First-principles data

| formula | symmetry | method | tuned share of exact exchange at short range [%] | spread of the Wannier function that it's tuned on [Å²] |
|---|---|---|---|---|
| tetragonal CsSn2Br5 | I4/mcm | an optimally tuned hybrid (PBE-based) | 38.5 | 2.40 |